formula & case & method & remark & solute segregation energy with respect to the most stable solute site in bulk Ru (negative for attraction) [eV] \\
\hline
O guest atom in an interstitial hole of the asymmetric 70° (10 -6 -4 1)/(8 -6 -2 -9) grain boundary of A3 (hcp) Ru & rank 26 among 137 sites, lowest MLIP energy first, solute density 0.99 nm⁻² & RPBE & not checked against measurements & -1.80 \\